| compound | symmetry | case | theory | remark | result |
|---|---|---|---|---|---|
| reaction SiBr* → Br* + Si* on Si-terminated ZrSi2(021) (axes c < a < b) | - | - | r2SCAN+rVV10//rev-vdW-DF2 | the same calculation in rev-vdW-DF2 missed its lab check | activation barrier from the adsorbed reactant 0.64 eV |
| amorphous phase of In-Ga-Zn-O with 10:1:1 cation stoichiometry | - | In atom (with a share of the trapped electrons; neighbours O at 2.08, 2.11, 2.14 and 2.30 Å; nearest metal In at 2.86 Å; 1.54 Å from the defect) at an O vacancy (charge 0; the missing O was bonded to 4 In; nearest metals In at 1.5 Å, In at 1.9 Å, In at 2.4 Å, In at 2.6 Å and In at 3.7 Å) | LAK on r2SCAN geometries | such values missed their lab check, which had only other elements; a learned potential made the glass; includes a lasting rearrangement of the glass | quadrupole coupling C_Q of ¹¹⁵In -101 MHz; field-gradient asymmetry η 0.43 |
| amorphous In-Ga-Zn oxide (In:Ga:Zn = 5:1:6) | - | O atom (bonded to 1 In and 2 Zn; to 2 In and 2 Zn without the defect; 3.73 Å from the defect) at interstitial H (charge +1; as a hydroxyl; nearest metals In at 2.6 Å, In at 2.6 Å, Zn at 2.7 Å, Zn at 2.7 Å and In at 3.0 Å) | LAK on r2SCAN geometries | such values missed their lab check; a learned potential made the glass | quadrupole coupling C_Q of ¹⁷O 5.62 MHz |
| Si$_{0.5}$Ge$_{0.5}$(100) surface with OH on the dimer Si and H on the dimer Ge, in a zigzag pattern along each row | - | band of the Hf-O stretch of O bonded to Hf and Si (mixed with the motion of the slab's own bonds; one mode per cell) at the reacting site after the step O-H* + Hf(NMe2)4 → O-Hf(NMe2)3* + HNMe2, 1.2 nm² cell | r2SCAN+rVV10 | not checked against measurements; one random arrangement of the alloy; the product may have lower forms | infrared intensity (per cell, field normal to the surface) 9.8 km/mol |
| dissociation of adsorbed AlCl3F into AlCl3* and F* on Al-terminated ZrAl3(110) (D0₂₃ structure) | - | - | r2SCAN+rVV10//rev-vdW-DF2 | the same calculation in rev-vdW-DF2 missed its lab check | activation barrier from the adsorbed reactant 0.20 eV |
| MgO | Fm-3m | cobalt on the magnesium site, net spin 2 μB at charge +1 and 3 μB at charge 0, in a metastable form at charge +1 | HISS | a lower electronic state was found; such values missed their lab check | emission width at 0 K (electron capture at charge +1) 0.85 eV |
| ordered Hf$_{0.5}$Zr$_{0.5}$O$_{2}$ | Pc | gallium on the hafnium site next to tantalum on the hafnium site, polar orthorhombic phase, Hf and Zr in alternate (001) planes, charge +1, spin 1/2, about C1 symmetry, nucleus: Ta with 7 O at 1.92 to 2.27 Å, part of the defect, 4.22 Å from the atom with the most spin | hybrid DFT (HSE06) | transition-metal guests' couplings missed their lab check; a lower, rearranged state exists; the isotropic part lacks core polarization; in a test radical the isotropic part was over 25% off the all-electron value | axial ¹⁸¹Ta hyperfine coupling b (A∥ = a + 2b) 0.39 MHz |
| Al$_{7}$BN$_{8}$ | Cm | silver at an interstitial site, an ordered alloy | DFT (r2SCAN) | this charge state isn't settled | distance from the Ag atom to its nearest neighbour, N (charge +4) 2.14 Å; distance from the Ag atom to its nearest neighbour, N (charge +2) 2.04 Å; distance from the Ag atom to its nearest neighbour, B (charge +1) 1.97 Å; distance from the Ag atom to its nearest neighbour, B (charge 0) 2.04 Å; distance from the Ag atom to its nearest neighbour, B (charge -1) 1.96 Å |
| α-cristobalite SiO2(101) with 4.9 single silanols per nm² | - | O atom (in C4H10BO2; bonded to B and C; one of 2 alike) of the adsorbed product of the step O-H* + B(OEt)3 → O-B(OEt)2* + EtOH, coverage 0.61 per nm² | PBEsol ΔSCF on r2SCAN+rVV10 geometries | not checked against measurements; the product may have lower forms | core-level O 1s binding-energy shift (relative to O bonded to B and C in gaseous B(OEt)3) 0.06 eV |
| zinc-blende SiC | - | copper on the silicon site, 3C polytype, charge -2, spin 1/2, about C1 symmetry, nucleus: Cu with 4 C at 2.01 to 2.04 Å, part of the defect and with the most spin | hybrid DFT (HSE06) | transition-metal guests' couplings missed their lab check; the orbital term is left out, and may be large | axial ⁶³Cu hyperfine coupling b (A∥ = a + 2b) -132 MHz |
| an adatom of Cr on free-standing monolayer 1T-SnS2 | - | - | r2SCAN+rVV10 | the adatom has sunk in, nearly as a split interstitial; not checked against measurements | binding energy of the free neutral atom to the sheet (positive if bound) 3.24 eV |
| chlorinated α-Al2O3(0001), with 5.1 terminal Cl and 5.1 bridging OH per nm² | - | recoil ejection of OH from the surface, kick along the outward normal to the group OH as a whole, which has 3 O-Al bonds to the surface and whose O lies 2.63 Å below the highest atom, 1.37 nm² cell at 0 K, one trajectory after a recoil of 10.66 eV | r2SCAN molecular dynamics | - | force pulling the OH back (at 63.67 fs) 0.26 eV/Å; force pulling the OH back (at 78.91 fs) 0.10 eV/Å; force pulling the OH back (at 94.5 fs) 0.05 eV/Å |